First-principles data

Compound, Space group, Method, Result
Cu3Au-type Pt3Ti, -, vdW-DF2, mean carrier speed at the Fermi energy 2.009 10⁵ m/s
Ta3Cr2, I4/mmm, DFT (r2SCAN), density of states N(E) averaged over approximately EF ± 0.2 eV 1.149 states/eV per atom